Computed values

GaSb, biaxial ε∥ = +2.4%, (111) plane
functional: r2SCAN+rVV10
total energy per atom referenced to zero strain: 11.92 meV per atom
direction-averaged in-plane stress σip (positive for tension): 2.686 GPa

trigonal YScGaN3 (space group P3m1, No. 156), +0.5% strain applied along the [1-100] axis
functional: r2SCAN
total energy per atom referenced to zero strain: 0.185 meV per atom
uniaxial stress σ (positive in tension): 0.764 GPa

gamma-Ge3N4, +1.5% strain applied along the [111] axis
functional: PBEsol
total energy per atom referenced to zero strain: 3.490 meV per atom
uniaxial stress σ (positive in tension): 7.443 GPa

tetragonal Sc2AlN3 (space group I4/mmm, No. 139), (001) plane strained biaxially by +2%, remaining dimensions unchanged
functional: TM
total energy per atom referenced to zero strain: 11.48 meV per atom
direction-averaged in-plane stress σip (positive for tension): 8.882 GPa